We ran r²SCANh on K4(CO3)2·3H2O (C2/c) and found that its V/N is 11.7 Å^3/atom. We ran r2SCAN meta-GGA on Rh5Pt2 (I4/mmm) and found that its V/N is 14.2 Å^3/atom.